DFT results

Formula, Symmetry, Case, Functional, Remark, Result
the aqueous cleavage of the Ge-Si bond of Ge(SiH3)2F-SiH3 (a cluster model of SiGe) by HF2⁻, -, "3 further explicit waters, etchant at 1 mol/L, direct path with no adduct", ωB97M-V/SMD//B3LYP-D4, this method missed its lab check, "E_elec(RC) rel. to isolated reactants -41.0 kJ/mol; electronic energy of the transition state relative to the separated reactants (Ge-F forms, Si-F forms, Ge-Si breaks and H transfer) 95.2 kJ/mol; electronic energy of the post-reactive complex measured from the reactants at infinite separation -66.5 kJ/mol"
m-hafnium dioxide, -, "Nᵢ, overall spin moment 0 μB when the defect charge is +1, 1 μB when it is 0, metastable arrangement when it is 0", HISS, depends on the cell's size; such values missed their lab check, "reorganization energy in charge state +1, from the optimized geometry of charge state 0 1.09 eV; mean number of phonons emitted (Huang–Rhys factor) on relaxing in charge state +1 from the charge 0 geometry 26; effective harmonic phonon energy of the q = +1 potential energy curve in the +1/0 configuration coordinate diagram 35 meV; effective harmonic phonon energy of the q = 0 potential energy curve in the +1/0 configuration coordinate diagram 32 meV"
low-density amorphous InGaZnO₄ (5.24 g/cm³), -, "O atom (bonded to 3 In and 1 Zn; 2.65 Å from the defect) at an O vacancy (charge +2; the missing O was bonded to 2 In and 2 Zn; nearest metals Zn at 2.3 Å, Zn at 3.1 Å, In at 3.1 Å and In at 3.2 Å)", r2SCAN meta-GGA, "not checked against measurements; a learned potential made the glass; without the cell's charged background, about 0.2 eV higher per unit of positive charge; with the core hole its sign may differ", "initial-state O 1s core-level shift (CLS) from the mean O binding energy in the defect-free film 0.63 eV; O 1s BE shift (initial state only, same atom, defective minus pristine) 0.11 eV"
"loss of one H atom from adsorbed CHOH to the Ni/Si-terminated NiSi(111) surface, leaving HCO* and H*", -, -, RPBE//rev-vdW-DF2, not checked against measurements, Δ_rE for separately adsorbed species -1.22 eV
clean Mo(110) surface, -, "O atom (bonded to C, and to 2 Mo of the surface) of intact adsorbed CF3COOH, at a coverage of 0.89/nm²", r²SCAN+rVV10, -, d_O-C 1.41 Å; shortest adsorbate–surface O–Mo distance 2.15 Å; longest O–Mo bond length to the surface 2.17 Å; vertical position with respect to the top non-H surface atom prior to adsorption 1.6 Å
gas-phase reaction MoO2Br2 + Si(NH2)4 → MoO(OSi(NH2)3)(NH2)Br2, -, second reactant: a molecular model of an amino group; surface modeled: silicon nitride, PBE0-D3(BJ)//ωB97X-D3(BJ) (ωB97X-V for some structures), "not checked against measurements; another of the model's groups binds in the highest saddle, which may lie too low", ΔH‡(298 K) relative to separated reactants on the singlet surface -15.1 kJ/mol
α-gallia, #167, "Zr_{Ga}, net charge +1 per defect, number density 1 x 10^20/cm^3, scattering by free charge carriers excluded", HSE06 (partly with r²SCAN force constants) + T-matrix and Boltzmann transport, the same calculation in r2SCAN missed its lab check on dopants that give free carriers; the defect's scattering is probably a little low, mean phonon scattering rate at 1.5 THz due solely to defect-induced IFC changes 0.46 ns⁻¹; mean phonon scattering rate at 2 THz due solely to defect-induced IFC changes 1.7 ns⁻¹; mean phonon scattering rate at 3 THz due solely to defect-induced IFC changes 16 ns⁻¹; mean phonon scattering rate at 4 THz due solely to defect-induced IFC changes 57 ns⁻¹; mean phonon scattering rate at 6 THz due solely to defect-induced IFC changes 29 ns⁻¹; mean phonon scattering rate at 8 THz due solely to defect-induced IFC changes 89 ns⁻¹
the gas-phase reaction CH3NCO → CH3 + NCO, -, -, ωB97M-V//PBE0-D3(BJ), not checked against measurements, reaction enthalpy at 298 K 379.0 kJ/mol
rock-salt magnesia, -, "N_{O}-V_{Mg} associate, charge -2, spin 1/2, about C4v symmetry, nucleus: Mg with 5 O at 2.07 to 2.11 Å and 1 N at 2.10 Å, 2.1 Å from the atom with the most spin", r²SCAN on HSE06 geometries, the isotropic part lacks core polarization, isotropic hyperfine constant a(²⁵Mg) -15.7 MHz; b(²⁵Mg) = (A∥ − a)/2 -2.86 MHz
the first transition state in the aqueous cleavage of the Al-O bond of Al(OH)2(H2O)-OSi(OH)3 (a cluster model of a silicate of Al) by oxalic acid, -, "3 further explicit waters, etchant at 1 mol/L, a path on which the metal first binds the new group; at this point: Al-O forms", B3LYP-D4/C-PCM, -, Al–O(leaving group) distance 1.721 Å; absolute value of the imaginary frequency 114 1/cm; Al···O distance for the bond being formed 2.604 Å; angle between the incoming and leaving groups at the reaction center 80 deg
PdAl₂, #225, "(001)-oriented single crystal, current direction [110], completely diffuse boundary scattering at the surfaces", r²SCAN + a Boltzmann size-effect model, not checked against measurements; its bulk resistivity comes from a calculation that missed its lab check, electrical resistivity at T = 295 K for a square cross-section interconnect line with 5 nm width 23.1 μΩ-cm; electrical resistivity at T = 295 K for a square cross-section interconnect line with 10 nm width 14.4 μΩ-cm; electrical resistivity at T = 295 K for a square cross-section interconnect line with 20 nm width 10.0 μΩ-cm
"In-Ga-Zn oxide (amorphous, 1:2:1 metal atomic ratio)", -, "O atom (bonded to 3 Ga; 3.59 Å from the defect) at an O vacancy (charge 0; the missing O was bonded to 3 Ga; nearest metals Ga at 1.6 Å, Ga at 1.6 Å, Ga at 2.4 Å, Ga at 3.2 Å and Zn at 3.4 Å)", HSE06 on r²SCAN geometries, such values missed their lab check; a learned potential made the glass, C_Q (e²qQ/h) of ¹⁷O 6.36 MHz
gaseous WO2(OMe)2⁻, -, "doublet, anion of: dimethoxodioxotungsten", ωB97X-D3(BJ), -, distance from the W centre to the nearest ligand O atom 1.744 Å; maximum centre-to-ligand W–O distance 1.981 Å; smallest ∠(O–W–O) 85 deg; maximum O-W-O angle 115 deg
H-covered 4H-SiC(0001) surface with steps one bilayer high, -, "reaction H* + H* → H2(g) (recombinative desorption) at two neighbouring atoms of a step's edge (C-H and C-H), A = 2.62 nm² per surface cell", ωB97M-V//r²SCAN+rVV10, r2SCAN+rVV10 missed its lab check on barriers; a higher saddle may lie on the way; a spin crossing wasn't calculated; the saddle covers only part of the step, barrier height 5.11 eV
indium triphosphide, #166, geometry optimized at the r²SCAN level, PBEsol + Boltzmann transport with a constant relaxation time, the same calculation in r2SCAN missed its lab check on Hall coefficients for a constant mean free path; the mean Hall coefficient's sign depends on the scattering that is assumed, "ordinary Hall effect (OHE) coefficient in a weak a-axis magnetic field at 295 K (negative for electrons) -39.7 ×10⁻¹⁰ m³/C; low-field ordinary Hall coeff. (295 K, B ∥ c, n-type negative) -29.8 ×10⁻¹⁰ m³/C; direction-averaged ordinary low-field Hall coefficient R_H at 295 K (negative for electrons) -36.4 ×10⁻¹⁰ m³/C"
gas-phase reaction GaF3(thf) → GaF3 + THF, -, thf: tetrahydrofuran, PBE0-D3(BJ), this method missed its lab check, "BDE_298 130.1 kJ/mol; ΔrS(298 K, 1 bar) 148 J/(mol K)"
bare Co(0001) surface, -, "ordered monolayer of the sulfonic acid C12H26O3S (R-SO3H → RSO3* + ½ H2, R = dodecyl), 3.17 molecules/nm², 1 per cell", optB88-vdW on rev-vdW-DF2 geometries, not checked against measurements; uncertain by about 0.2 μB, adsorbate-induced shift in the spin moment of the FM slab 0.0 μB per molecule
CH₃C(C)CH* → CH₃CC* + CH* on Al-terminated Al₃Ti(110), -, -, optB88-vdW//rev-vdW-DF2, the same calculation in rev-vdW-DF2 missed its lab check, "intrinsic activation energy of the surface step, from the adsorbed reactant 1.36 eV"
"In-Ga-Zn oxide (amorphous, 1:1:2 metal atomic ratio)", -, "O atom (neighbours Zn at 1.88 Å (which has 3 O), Zn at 2.09 Å (4 O), In at 2.13 Å (5 O), In at 2.26 Å (6 O); 2.23 Å from the defect) at an O vacancy (charge +2; the missing O was bonded to 1 Ga and 2 Zn; nearest metals Zn at 1.9 Å, Zn at 2.1 Å, Ga at 2.6 Å, Ga at 3.1 Å and Zn at 3.2 Å)", LAK on r²SCAN geometries, such values missed their lab check; a learned potential made the glass, C_Q (e²qQ/h) of ¹⁷O -2.15 MHz; EFG tensor asymmetry 0.58
solid C9H21O3Sb (SMILES CC(C)[O][Sb]([O]C(C)C)[O]C(C)C), -, "molecular crystal, space group Pbca, 8 formula units per primitive cell", rev-vdW-DF2, -, mean r(Sb–O) 2.013 Å; min. intermol. Sb-O dist. 2.59 Å; shortest intermolecular antimony–antimony contact distance 3.79 Å; min. intermol. Sb-C dist. 3.60 Å
Σ33 [11̄0](225) symmetrical tilt grain boundary in body-centered cubic tantalum, -, -, RPBE, the same calculation in r2SCAN missed its lab check; may depend on the cell's size, grain boundary formation energy 0.956 J/m2
gaseous YCl3(AsH3)⁻, -, "doublet, anion of: (arsine)trichloroyttrium", ωB97X-D3(BJ), -, distance from the Y centre to the nearest ligand Cl atom 2.519 Å; maximum centre-to-ligand Y–Cl distance 2.532 Å; Y-As internuclear distance 2.908 Å; minimum As-Y-Cl angle 81 deg; max. bond angle As-Y-Cl 155 deg; smallest ∠(Cl–Y–Cl) 111 deg
surface reaction cyclo[C(CH₂CH₃)CH₂CH₂CH₂CH](ads) → cyclo[C(CH₂CH₃)CH₂CH₂CHCH](ads) + H(ads) on Ru(101̄5), -, -, harmonic transition-state theory on optB88-vdW//rev-vdW-DF2, the same calculation in rev-vdW-DF2 missed its lab check on barriers, "200 °C forward rate constant, log10(k/s⁻¹) 11.6; 300 °C forward rate constant, log10(k/s⁻¹) 12.0; 400 °C forward rate constant, log10(k/s⁻¹) 12.2; lg(k_rev/s⁻¹) at 300 °C, site-normalised, unit coverages 6.8; base-10 logarithm of the reactive sticking coefficient at 300 °C 0.0"
"In-Ga-Zn oxide (amorphous, 3:1:1 metal atomic ratio)", -, "O atom (bonded to 3 In and 1 Zn; 2.90 Å from the defect) at an O vacancy holding one H (charge +1; as H on metal; the missing O was bonded to 3 In and 1 Ga; nearest metals Ga at 1.7 Å, In at 2.3 Å, In at 2.6 Å, In at 2.7 Å and In at 3.3 Å)", r2SCAN meta-GGA, such values missed their lab check; a learned potential made the glass, C_Q (e²qQ/h) of ¹⁷O 1.98 MHz; EFG tensor asymmetry 0.21